Simulation summary

AlCuGeS₄ (I4̄) by r2SCAN+rVV10 -> shear modulus μ 31 GPa, Young's modulus 79 GPa